{"formula": "cubic Na2Te", "sg": "Fm-3m", "case": "(111) surface, Na termination above Te, from the bulk band edges", "xc": "HSE06", "E_vac − E_VBM [eV]": 4.5}
{"formula": "normal spinel Mg2TiO4", "case": "(110) surface, a half layer of MgO2 termination above MgTiO2, from the bulk band edges", "xc": "HSE06", "E_vac − E_VBM [eV]": 8.1}
{"formula": "Cu4P3Se4", "sg": "P-1", "case": "(011) surface, ending in Se over Cu, from the bulk band edges", "xc": "HSE06", "E_vac − E_VBM [eV]": 5.3}
{"formula": "tetragonal SrMgAsF", "sg": "P4/nmm", "case": "(100) surface, SrMgAsF termination above SrMgAsF, from the bulk band edges", "xc": "r2SCAN", "E_vac − E_VBM [eV]": 4.1}
{"formula": "ilmenite-type MnGeO3", "sg": "R-3", "case": "(10-11) surface, ending in O over Ge, from the bulk band edges", "xc": "HSE06", "E_vac − E_VBM [eV]": 7.7}
{"formula": "CsAg3Se2", "sg": "C2/m", "case": "(010) surface, ending in CsAg3Se2 over CsAg3Se2, from the bulk band edges", "xc": "r2SCAN+rVV10", "E_vac − E_VBM [eV]": 4.4}
{"formula": "M'-YTaO4", "case": "(10-1) surface, O termination above O and YTa, from the bulk band edges", "xc": "r2SCAN", "E_vac − E_VBM [eV]": 7.3}
{"formula": "Bi3(TeO6)(BO3)", "sg": "P63", "case": "(11-20) surface, ending in Bi over Bi and 2 O, from the bulk band edges", "xc": "r2SCAN", "E_vac − E_VBM [eV]": 6.3}
{"formula": "Nd4Ni3O8", "sg": "I4/mmm", "case": "(101) surface, ending in NiO over O, from the bulk band edges", "xc": "r2SCAN+U", "remark": "4f levels left out", "E_vac − E_VBM [eV]": 4.3}
{"formula": "rhombohedral LaAlH6", "sg": "R-3m", "case": "(01-12) surface, H termination above 2 H, from the bulk band edges", "xc": "HSE06", "E_vac − E_VBM [eV]": 6.5}
{"formula": "monoclinic LaTa3O9", "sg": "C2/m", "case": "(001) surface, La2O3 termination above 6 O, from the bulk band edges", "xc": "r2SCAN", "E_vac − E_VBM [eV]": 4.7}
{"formula": "Zn2TiO4", "sg": "Imma", "case": "(110) surface, ending in half a plane of Zn over ZnTiO4, from the bulk band edges", "xc": "HSE06", "E_vac − E_VBM [eV]": 6.7}
{"formula": "triclinic TeO2", "sg": "P-1", "case": "(-111) surface, O termination above O and TeO2, from the bulk band edges", "xc": "r2SCAN+rVV10", "E_vac − E_VBM [eV]": 6.0}
{"formula": "rhombohedral ordered Sr0.5Ca0.5Te", "sg": "R-3m", "case": "(10-17) surface, a half layer of Sr termination above Te, from the bulk band edges", "xc": "HSE06", "E_vac − E_VBM [eV]": 4.5}
{"formula": "ferroelectric LiNbO3", "case": "(11-20) surface, a half layer of O termination above a half layer of O and O, from the bulk band edges", "xc": "r2SCAN", "E_vac − E_VBM [eV]": 8.5}
{"formula": "OI-HfO2", "case": "(010) surface, O termination above Hf, O and O, from the bulk band edges", "xc": "r2SCAN", "E_vac − E_VBM [eV]": 7.9}